Formula & Space group & System & Functional & Remark & Result \\
\hline
an N vacancy near the interface of pseudomorphic Al0.5Ga0.5N on GaN(0001) & - & 6.2 Å into the GaN from interface 2, the N face, (000-1), of GaN against Al0.5Ga0.5N, at a site bonded to 4 Ga & HSE & one site in one model; this method missed its lab check & transition level above valence band of Al0.5Ga0.5N (+1/0) 3.34 eV; transition level below conduction band of Al0.5Ga0.5N (+1/0) 0.81 eV; transition level above valence band of GaN (0/-1) 3.18 eV; transition level below conduction band of GaN (0/-1) 0.03 eV; transition level above valence band of Al0.5Ga0.5N (0/-1) 3.40 eV; transition level below conduction band of Al0.5Ga0.5N (0/-1) 0.74 eV \\
molybdenite (molybdenum disulfide) & P63/mmc, #194 & lead on the molybdenum site (PbMo), chemical potentials referenced to the elemental phases & rev-vdW-DF2 with HSE06 band edges & not checked against measurements & formation energy with Fermi level in mid gap 6.25 eV; most stable charge with Fermi level in mid gap -1 e \\
a free-standing (001) film of 3 cation layers cut from polar orthorhombic (Pca21) HfO2 & - & polar axis c, bare & LDA on r2SCAN+rVV10 geometries & not checked against measurements; includes the effect of the field from its faces' net charge; it may have no barrier to the lower form; only metastable & excess energy per surface area (mean of both faces, relative to the crystal) 2.551 J/m²; energy relative to the bulk monoclinic (P21/c) phase 1439.0 meV per cation \\
one Si atom on free-standing graphene with a divacancy & - & - & HSE06-D3(BJ) on r2SCAN+rVV10 geometries & barely checked against measurements & binding energy (at its deepest site, against the free atom, positive if bound) 8.46 eV \\
the second transition state in the aqueous cleavage of the Si-Ge bond of SiH(SiH3)2-GeH3 (a cluster model of SiGe) by water & - & 3 further explicit waters, in pure water, direct path with no adduct; at this point: H transfer & B3LYP-D4/C-PCM & - & Si-Ge distance (bond to the leaving group) 3.582 Å; magnitude of the imaginary frequency 488 cm-1 \\
Mg-doped m-Hf0.5Zr0.5O2 (P21/c), 3.12 cat% Mg, with 1.56% compensating O vacancies & - & epitaxial constraint: polar phase (001), biaxial strain -2%, orientation of lowest energy for this phase, 1 SQS, Zr16Hf15MgO63 & GGA-PBEsol & not checked against measurements & mean static permittivity (at fixed strain) 18.2; static permittivity normal to the film (at fixed strain, with its long axis along the film's normal and its twofold axis in the film's plane) 15.6; mean optical permittivity 5.09; lowest principal static permittivity (at fixed strain) 15.3; middle principal static permittivity (at fixed strain) 19.1; highest principal static permittivity (at fixed strain) 20.1 \\
diamond cubic Si & Fd-3m & interstitial Pt, neutral, 1e20 defects/cm³ & PBEsol (partly with r2SCAN force constants) + T-matrix and Boltzmann transport & the same calculation in r2SCAN missed its lab check; from a small supercell, whose images affect the defect strongly; rough, as an atom is too loosely held to be harmonic; rough, as it relaxed to another structure than r2SCAN's; that move may be an artifact of one k-point; rough, as its distortion may be an artifact of one k-point & lattice thermal conductivity at 200 K 44.9 W/(m K); lattice thermal conductivity at 400 K 30.3 W/(m K); lattice thermal conductivity at 600 K 23.2 W/(m K) \\
H2Se adsorbed on the clean Ir(111) surface & - & intact molecule, surface coverage 0.98 nm^-2 & r2SCAN+rVV10 & at best metastable, as a reacted form is lower in r2SCAN+rVV10 & deformation energy of the surface 0.08 eV; deformation energy of the adsorbate 0.01 eV; interaction energy of the deformed adsorbate and surface -1.36 eV; nonlocal dispersion term of the adsorption energy -0.28 eV; zero-point energy change on adsorption 0.07 eV; highest harmonic wavenumber of the adsorbate 2276 cm-1 \\
α-cristobalite SiO2(101) surface with 4.9 single silanol groups per nm² & - & C atom (in C4H10AlO4; bonded to 2 H, O and Al) of the adsorbed product of the step O-AlMe(OiPr)* + O3 → O-Al(OiPr)(CH2-OOOH)* (earlier: AlMe2(OiPr) monomer binds at O-H and loses Me as CH4), 0.61 nm⁻² coverage & HSE06 ΔSCF on r2SCAN+rVV10 geometries & its lab check passed, but had no case like this; the product may have lower forms & core-level C 1s binding energy (from the vacuum level of the adsorbate-free surface, calibrated to one measured line) 291.13 eV \\
CH2C(N)CHO(ads) → CH2C(N)CO(ads) + H(ads) on the Cu(111) surface & - & - & harmonic transition-state theory on RPBE//rev-vdW-DF2 & - & log10 of the forward rate constant in s⁻¹ (200 °C) -0.7; log10 of the forward rate constant in s⁻¹ (300 °C) 1.7; log10 of the forward rate constant in s⁻¹ (400 °C) 3.5; log10 of the backward rate constant in s⁻¹ (300 °C, per site at unit coverages) 7.7 \\
low-density non-crystalline InGaZnO4 (mass density 4.75 g/cm³) & - & O atom (bonded to 2 In and 1 Ga; 3.32 Å from the defect) at interstitial H (charge -1; as H on metal; nearest metals Zn at 1.7 Å, In at 1.9 Å, In at 3.4 Å, Zn at 3.5 Å and Ga at 3.5 Å) & r²SCAN & not checked against measurements; a learned potential made the glass; usually not the lowest form at this charge; includes a lasting rearrangement of the glass; without the cell's charged background, about 0.2 eV higher per unit of positive charge; with the core hole its sign may differ & initial-state O 1s binding-energy shift (relative to its element's mean in the defect-free film) -0.39 eV; initial-state O 1s binding-energy shift (relative to the same atom without the defect) -0.03 eV \\
isolated As⁰–Ir⁰ atom pair & - & lowest state identified, atoms colliding head-on, vs. initial relative kinetic energy & scalar-relativistic LDA & not checked against measurements; lacks spin-orbit coupling, which matters here & distance of closest approach (at 1 eV) 1.648 Å; distance of closest approach (at 3 eV) 1.608 Å; distance of closest approach (at 10 eV) 1.510 Å; distance of closest approach (at 30 eV) 1.356 Å; distance of closest approach (at 100 eV) 1.135 Å; distance of closest approach (at 300 eV) 0.908 Å \\
Cu3Au-type Rh3Hf & - & r2SCAN-optimized geometry & HSE & - & mean Fermi velocity 7.01 ×10⁵ m/s \\
gas-phase dissociation AlCl2(NMe2)⁻ → AlCl2⁻ + NMe2 & - & - & ωB97M-V//ωB97X-D3(BJ) & not checked against measurements & dissociation energy at 0 K 2.21 eV \\
one Hf atom on free-standing monolayer 1T-PtSe2 with two Se vacancies, one in each face and as close as they can be & - & where it lands, in a periodic sheet of 46 atoms & r2SCAN+rVV10 & the spin state depends on the k-mesh & highest filled level relative to the vacuum (on the atom's side) -5.29 eV; lowest empty level relative to the vacuum (on the atom's side) -4.89 eV \\
pseudomorphic Ni on W(100) & - & - & rev-vdW-DF2 & the same calculation in r2SCAN+rVV10 missed its lab check on wetting & energy per atom to add monolayer 1 from the unstrained bulk metal (negative if it wets) -0.81 eV; energy per atom to add monolayer 2 from the unstrained bulk metal -0.18 eV; energy per atom to add monolayer 3 from the unstrained bulk metal 0.43 eV; change in surface energy from the first monolayer, against the bulk metal -1.29 J/m²; energy per atom to bury the first monolayer under the substrate's top layer 1.13 eV \\